Computed values

According to r2SCAN, an O atom (bonded to 2 Ga and 1 Zn; to 2 In and 2 Ga without the defect; 1.59 Å from the defect) at interstitial H (charge -1; as a hydroxyl; nearest metals In at 2.6 Å, In at 2.6 Å, In at 2.6 Å, Ga at 2.7 Å and Zn at 2.9 Å) in amorphous mixed oxide of indium, gallium and zinc in the atomic proportions 5:1:6 (remark: not checked against measurements; a learned potential made the glass; it may ionize in a larger cell; metals trap two of the electrons, and in HSE06 such forms are almost never as stable as charge +1; includes a lasting rearrangement of the glass; without the cell's charged background, about 0.2 eV higher per unit of positive charge; with the core hole its sign may differ) has an initial-state O 1s binding energy relative to the average for oxygen in the defect-free film of 0.28 eV and an O 1s binding energy shift without final-state effects, relative to the same atom in the absence of the defect of -0.65 eV.
At the r2SCAN level, an O atom (bonded to 2 In and 2 Ga; 3.37 Å from the defect) at an O vacancy holding two H (charge 0; as two H on metals; the missing O was bonded to 2 In and 2 Zn; nearest metals In at 2.0 Å, Zn at 2.0 Å, Zn at 2.2 Å, In at 2.7 Å and Ga at 3.3 Å) in a-InGaZnO₄ obtained at a quenching rate of 3 K ps⁻¹ (remark: not checked against measurements; a learned potential made the glass; with the core hole its sign may differ) shows an initial-state O 1s binding energy relative to the average for oxygen in the defect-free film of 0.78 eV and an O 1s binding energy shift without final-state effects, relative to the same atom in the absence of the defect of 0.05 eV.
According to r2SCAN, an O atom (bonded to 3 Ga; 2.52 Å from the defect) at interstitial H (charge -1; as H on metal; nearest metals In at 1.8 Å, Ga at 1.9 Å, In at 2.5 Å, Zn at 2.6 Å and In at 3.2 Å) in amorphous mixed oxide of indium, gallium and zinc in the atomic proportions 2:3:1 (remark: not checked against measurements; a learned potential made the glass; usually not the lowest form at this charge; without the cell's charged background, about 0.2 eV higher per unit of positive charge; with the core hole its sign may differ) has an initial-state O 1s binding energy relative to the average for oxygen in the defect-free film of 0.05 eV and an O 1s binding energy shift without final-state effects, relative to the same atom in the absence of the defect of -0.10 eV.
According to r2SCAN, an O atom (bonded to 2 Ga and 1 Zn; 3.74 Å from the defect) at an O vacancy holding one H (charge +1; as H on metal; the missing O was bonded to 2 Ga and 1 Zn; nearest metals Ga at 1.8 Å, Zn at 2.0 Å, Ga at 2.8 Å, Ga at 3.5 Å and Ga at 3.6 Å) in amorphous GaZnO_x (Ga/Zn = 1/1) (remark: not checked against measurements; a learned potential made the glass; without the cell's charged background, about 0.2 eV higher per unit of positive charge; with the core hole its sign may differ) has an initial-state O 1s binding energy relative to the average for oxygen in the defect-free film of 0.24 eV and an O 1s binding energy shift without final-state effects, relative to the same atom in the absence of the defect of 0.02 eV.
At the r2SCAN level, an O atom (bonded to 2 In and 2 Zn; 2.84 Å from the defect) at an O vacancy holding one H (charge -1; as H on metal; the missing O was bonded to 2 In and 2 Zn; nearest metals Zn at 1.9 Å, In at 2.1 Å, Zn at 2.4 Å, In at 2.5 Å and Zn at 2.9 Å) in amorphous InZnO_x (In/Zn = 1/2) (remark: not checked against measurements; a learned potential made the glass; it may ionize in a larger cell; metals trap two of the electrons, and in HSE06 such forms are almost never as stable as charge +1; includes a lasting rearrangement of the glass; without the cell's charged background, about 0.2 eV higher per unit of positive charge; with the core hole its sign may differ) shows an initial-state O 1s binding energy relative to the average for oxygen in the defect-free film of 0.16 eV and an O 1s binding energy shift without final-state effects, relative to the same atom in the absence of the defect of 0.29 eV.
According to r2SCAN, an O atom (neighbours Ga at 1.81 Å (which has 4 O), Ga at 1.87 Å (4 O), In at 2.20 Å (6 O)) in amorphous InGaO_x (In/Ga = 1/2) (defect-free, quenched sample 6) (remark: not checked against measurements; a learned potential made the glass) has an initial-state O 1s binding energy relative to the average for oxygen in the defect-free film of 0.09 eV.
According to r2SCAN, an O atom (bonded to 1 Ga and 2 Zn; 3.10 Å from the defect) at an O vacancy (charge 0; the missing O was bonded to 1 Ga and 3 Zn; nearest metals Zn at 1.4 Å, Ga at 1.7 Å, Zn at 1.9 Å, Zn at 2.4 Å and Zn at 3.4 Å) in amorphous GaZnO_x (Ga/Zn = 1/2) (remark: not checked against measurements; a learned potential made the glass; with the core hole its sign may differ) has an initial-state O 1s binding energy relative to the average for oxygen in the defect-free film of 0.15 eV and an O 1s binding energy shift without final-state effects, relative to the same atom in the absence of the defect of -0.13 eV.
At the r2SCAN level, an O atom (bonded to 1 In, 1 Ga and 2 Zn; 2.94 Å from the defect) at interstitial H (charge +1; as a hydroxyl; nearest metals In at 2.5 Å, Ga at 2.5 Å, In at 2.6 Å, In at 2.7 Å and Zn at 2.8 Å) in amorphous mixed oxide of indium, gallium and zinc in the atomic proportions 3:1:2 (remark: not checked against measurements; a learned potential made the glass; without the cell's charged background, about 0.2 eV higher per unit of positive charge; with the core hole its sign may differ) shows an initial-state O 1s binding energy relative to the average for oxygen in the defect-free film of -0.20 eV and an O 1s binding energy shift without final-state effects, relative to the same atom in the absence of the defect of -0.01 eV.
At the r2SCAN level, an O atom (bonded to 3 Ga; 2.78 Å from the defect) at an O vacancy (charge 0; the missing O was bonded to 2 Ga; nearest metals Ga at 1.4 Å, Ga at 1.6 Å, Ga at 2.7 Å, Ga at 3.6 Å and Ga at 3.6 Å) in amorphous form of Ga₂O₃ (remark: not checked against measurements; a learned potential made the glass; with the core hole its sign may differ) shows an initial-state O 1s binding energy relative to the average for oxygen in the defect-free film of 0.92 eV and an O 1s binding energy shift without final-state effects, relative to the same atom in the absence of the defect of 0.13 eV.
According to r2SCAN, an O atom (bonded to 4 Ga; to 3 Ga without the defect; 2.71 Å from the defect) at interstitial H (charge -1; as H on metal; nearest metals Ga at 1.5 Å, Ga at 2.6 Å, Ga at 2.6 Å, In at 2.9 Å and Zn at 3.2 Å) in amorphous mixed oxide of indium, gallium and zinc in the atomic proportions 1:4:1 (remark: not checked against measurements; a learned potential made the glass; usually not the lowest form at this charge; includes a lasting rearrangement of the glass; without the cell's charged background, about 0.2 eV higher per unit of positive charge; with the core hole its sign may differ) has an initial-state O 1s binding energy relative to the average for oxygen in the defect-free film of 0.19 eV and an O 1s binding energy shift without final-state effects, relative to the same atom in the absence of the defect of 0.21 eV.
According to r2SCAN, an O atom (bonded to 2 In and 1 Ga; 3.68 Å from the defect) at interstitial H (charge -1; as a hydroxyl; nearest metals Zn at 2.4 Å, In at 2.6 Å, In at 2.7 Å, In at 3.0 Å and In at 3.3 Å) in amorphous mixed oxide of indium, gallium and zinc in the atomic proportions 4:1:1 (remark: not checked against measurements; a learned potential made the glass; metals trap two of the electrons, and in HSE06 such forms are almost never as stable as charge +1; includes a lasting rearrangement of the glass; without the cell's charged background, about 0.2 eV higher per unit of positive charge; with the core hole its sign may differ) has an initial-state O 1s binding energy relative to the average for oxygen in the defect-free film of -0.03 eV and an O 1s binding energy shift without final-state effects, relative to the same atom in the absence of the defect of -0.08 eV.
At the r2SCAN level, an O atom (bonded to 1 In and 3 Ga; 3.38 Å from the defect) at an O vacancy (charge 0; the missing O was bonded to 3 In and 1 Ga; nearest metals In at 1.8 Å, In at 2.0 Å, Ga at 2.1 Å, In at 2.7 Å and Ga at 3.7 Å) in amorphous InGaO_x (In/Ga = 3/1) (remark: not checked against measurements; a learned potential made the glass; it may ionize in a larger cell; with the core hole its sign may differ) shows an initial-state O 1s binding energy relative to the average for oxygen in the defect-free film of 0.01 eV and an O 1s binding energy shift without final-state effects, relative to the same atom in the absence of the defect of 0.05 eV.
At the r2SCAN level, an O atom (bonded to 4 In; 3.77 Å from the defect) at interstitial H (charge +1; as a hydroxyl; nearest metals Ga at 2.4 Å, Zn at 2.4 Å, Zn at 2.7 Å, In at 3.0 Å and In at 3.2 Å) in amorphous mixed oxide of indium, gallium and zinc in the atomic proportions 3:1:1 (remark: not checked against measurements; a learned potential made the glass; without the cell's charged background, about 0.2 eV higher per unit of positive charge; with the core hole its sign may differ) shows an initial-state O 1s binding energy relative to the average for oxygen in the defect-free film of 0.83 eV and an O 1s binding energy shift without final-state effects, relative to the same atom in the absence of the defect of 0.13 eV.
According to r2SCAN, an O atom (bonded to 3 In and 1 Zn; 3.13 Å from the defect) at an O vacancy with one H 2.5 Å away (charge -1; as H on metal; the missing O was bonded to 2 In, 1 Ga and 1 Zn; the metals nearest to the vacant site are In at 1.8 Å, In at 1.9 Å, In at 2.7 Å, In at 3.3 Å and Ga at 3.6 Å) in amorphous In-Ga-Zn oxide (In:Ga:Zn = 5:1:3) (remark: not checked against measurements; a learned potential made the glass; it may ionize in a larger cell; metals trap two of the electrons, and in HSE06 such forms are almost never as stable as charge +1; without the cell's charged background, about 0.2 eV higher per unit of positive charge; with the core hole its sign may differ) has an initial-state O 1s binding energy relative to the average for oxygen in the defect-free film of 0.50 eV and an O 1s binding energy shift without final-state effects, relative to the same atom in the absence of the defect of 0.03 eV.
At the r2SCAN level, an O atom (bonded to 3 In and 1 Ga; 3.28 Å from the defect) at an O vacancy with one H 2.6 Å away (charge -1; as H on metal; the missing O was bonded to 2 In and 1 Ga; the metals nearest to the vacant site are In at 1.4 Å, In at 1.9 Å, Ga at 2.2 Å, In at 3.4 Å and In at 3.4 Å) in amorphous In-Ga oxide (In:Ga = 2:1) (remark: not checked against measurements; a learned potential made the glass; metals trap two of the electrons, and in HSE06 such forms are almost never as stable as charge +1; without the cell's charged background, about 0.2 eV higher per unit of positive charge; with the core hole its sign may differ) shows an initial-state O 1s binding energy relative to the average for oxygen in the defect-free film of 0.13 eV and an O 1s binding energy shift without final-state effects, relative to the same atom in the absence of the defect of -0.11 eV.
According to r2SCAN, an O atom (bonded to 3 In and 1 Zn; 1.92 Å from the defect) at interstitial H (charge +1; as a hydroxyl; nearest metals Zn at 2.3 Å, In at 2.5 Å, In at 2.5 Å, In at 2.7 Å and In at 2.8 Å) in amorphous InZnO_x (In/Zn = 1/3) (remark: not checked against measurements; a learned potential made the glass; without the cell's charged background, about 0.2 eV higher per unit of positive charge; with the core hole its sign may differ) has an initial-state O 1s binding energy relative to the average for oxygen in the defect-free film of 0.21 eV and an O 1s binding energy shift without final-state effects, relative to the same atom in the absence of the defect of 0.28 eV.
According to r2SCAN, an O atom (bonded to 2 In and 2 Ga; 3.05 Å from the defect) at an O vacancy (charge 0; the missing O was bonded to 1 In, 2 Ga and 1 Zn; nearest metals In at 1.6 Å, Ga at 1.6 Å, Ga at 2.7 Å, Zn at 3.1 Å and Ga at 3.2 Å) in amorphous In-Ga-Zn oxide (In:Ga:Zn = 3:2:1) (remark: not checked against measurements; a learned potential made the glass; the structure isn't a minimum in HSE06; with the core hole its sign may differ) has an initial-state O 1s binding energy relative to the average for oxygen in the defect-free film of 0.22 eV and an O 1s binding energy shift without final-state effects, relative to the same atom in the absence of the defect of -0.22 eV.
According to r2SCAN, an O atom (bonded to 2 Ga and 1 Zn; 2.49 Å from the defect) at interstitial H (charge -1; as a hydroxyl; nearest metals Ga at 2.4 Å, Zn at 2.6 Å, Zn at 2.7 Å, Zn at 3.1 Å and Ga at 3.2 Å) in amorphous GaZnO_x (Ga/Zn = 2/1) (remark: not checked against measurements; a learned potential made the glass; metals trap two of the electrons; without the cell's charged background, about 0.2 eV higher per unit of positive charge; with the core hole its sign may differ) has an initial-state O 1s binding energy relative to the average for oxygen in the defect-free film of -0.04 eV and an O 1s binding energy shift without final-state effects, relative to the same atom in the absence of the defect of -0.09 eV.
At the r2SCAN level, an O atom (bonded to 2 Ga and 1 Zn; 2.91 Å from the defect) at interstitial H (charge -1; as a hydroxyl; nearest metals Zn at 2.6 Å, Zn at 2.7 Å, Ga at 2.7 Å, In at 2.8 Å and Ga at 2.9 Å) in amorphous mixed oxide of indium, gallium and zinc in the atomic proportions 1:3:2 (remark: not checked against measurements; a learned potential made the glass; metals trap two of the electrons, and in HSE06 such forms are almost never as stable as charge +1; without the cell's charged background, about 0.2 eV higher per unit of positive charge; with the core hole its sign may differ) shows an initial-state O 1s binding energy relative to the average for oxygen in the defect-free film of 0.29 eV and an O 1s binding energy shift without final-state effects, relative to the same atom in the absence of the defect of 0.05 eV.
According to r2SCAN, an O atom (bonded to 3 In; to 3 In and 1 Ga without the defect; 2.32 Å from the defect) at an O vacancy with one H 3.0 Å away (charge +1; as H on metal; the missing O was bonded to 2 In and 2 Ga; the metals nearest to the vacant site are In at 2.2 Å, Ga at 2.4 Å, Ga at 2.4 Å, In at 2.8 Å and Ga at 3.4 Å) in amorphous In-Ga oxide (In:Ga = 1:1) (remark: not checked against measurements; a learned potential made the glass; without the cell's charged background, about 0.2 eV higher per unit of positive charge; with the core hole its sign may differ) has an initial-state O 1s binding energy relative to the average for oxygen in the defect-free film of 0.04 eV and an O 1s binding energy shift without final-state effects, relative to the same atom in the absence of the defect of -0.12 eV.
According to r2SCAN, an O atom (bonded to 3 Ga; 2.81 Å from the defect) at an O vacancy holding one H (charge +1; as H on metal; the missing O was bonded to 3 Ga; nearest metals Ga at 1.7 Å, Ga at 2.1 Å, Ga at 2.2 Å, Ga at 3.4 Å and Ga at 3.6 Å) in amorphous InGaO_x (In/Ga = 1/5) (remark: not checked against measurements; a learned potential made the glass; the structure isn't a minimum in HSE06; without the cell's charged background, about 0.2 eV higher per unit of positive charge; with the core hole its sign may differ) has an initial-state O 1s binding energy relative to the average for oxygen in the defect-free film of 0.45 eV and an O 1s binding energy shift without final-state effects, relative to the same atom in the absence of the defect of 0.27 eV.
According to r2SCAN, an O atom (bonded to 4 Zn; 2.60 Å from the defect) at an O vacancy holding two H (charge 0; as two H on metals; the missing O was bonded to 2 In and 2 Zn; nearest metals Zn at 2.1 Å, In at 2.3 Å, In at 2.5 Å, In at 3.0 Å and Zn at 3.3 Å) in amorphous InZnO_x (In/Zn = 2/1) (remark: not checked against measurements; a learned potential made the glass; includes a lasting rearrangement of the glass; with the core hole its sign may differ) has an initial-state O 1s binding energy relative to the average for oxygen in the defect-free film of 0.27 eV and an O 1s binding energy shift without final-state effects, relative to the same atom in the absence of the defect of 0.32 eV.
At the r2SCAN level, an O atom (bonded to 2 Ga and 1 Zn; 3.15 Å from the defect) at interstitial H (charge -1; as a hydroxyl; nearest metals Ga at 2.2 Å, Zn at 2.5 Å, Ga at 2.5 Å, Ga at 2.7 Å and Ga at 3.1 Å) in amorphous Ga-Zn oxide (Ga:Zn = 5:1) (remark: not checked against measurements; a learned potential made the glass; metals trap two of the electrons; includes a lasting rearrangement of the glass; without the cell's charged background, about 0.2 eV higher per unit of positive charge; with the core hole its sign may differ) shows an initial-state O 1s binding energy relative to the average for oxygen in the defect-free film of -0.26 eV and an O 1s binding energy shift without final-state effects, relative to the same atom in the absence of the defect of -0.44 eV.
At the r2SCAN level, an O atom (bonded to 1 In and 3 Zn; 3.36 Å from the defect) at an O vacancy (charge +2; the missing O was bonded to 3 In and 1 Zn; nearest metals In at 2.3 Å, In at 2.3 Å, In at 2.4 Å, Zn at 2.8 Å and Zn at 3.3 Å) in amorphous In-Ga-Zn oxide (In:Ga:Zn = 2:1:3) (remark: not checked against measurements; a learned potential made the glass; without the cell's charged background, about 0.2 eV higher per unit of positive charge; with the core hole its sign may differ) shows an initial-state O 1s binding energy relative to the average for oxygen in the defect-free film of 0.03 eV and an O 1s binding energy shift without final-state effects, relative to the same atom in the absence of the defect of 0.10 eV.
According to r2SCAN, an O atom (bonded to 1 Ga and 2 Zn; 2.61 Å from the defect) at an O vacancy holding one H (charge -1; as H on metal; the missing O was bonded to 1 Ga and 3 Zn; nearest metals Ga at 1.7 Å, Zn at 1.8 Å, Zn at 2.3 Å, Zn at 2.6 Å and Zn at 3.1 Å) in amorphous GaZnO_x (Ga/Zn = 1/5) (remark: not checked against measurements; a learned potential made the glass; it may ionize in a larger cell; metals trap two of the electrons, and in HSE06 such forms are almost never as stable as charge +1; without the cell's charged background, about 0.2 eV higher per unit of positive charge; with the core hole its sign may differ) has an initial-state O 1s binding energy relative to the average for oxygen in the defect-free film of -0.12 eV and an O 1s binding energy shift without final-state effects, relative to the same atom in the absence of the defect of 0.27 eV.
According to r2SCAN, an O atom (bonded to 3 In; 3.89 Å from the defect) at interstitial H (charge +1; as a hydroxyl; nearest metals In at 2.6 Å, In at 2.7 Å, In at 3.1 Å, In at 3.3 Å and In at 3.4 Å) in amorphous In2O3 (remark: not checked against measurements; a learned potential made the glass; includes a lasting rearrangement of the glass; without the cell's charged background, about 0.2 eV higher per unit of positive charge; with the core hole its sign may differ) has an initial-state O 1s binding energy relative to the average for oxygen in the defect-free film of -0.27 eV and an O 1s binding energy shift without final-state effects, relative to the same atom in the absence of the defect of -0.02 eV.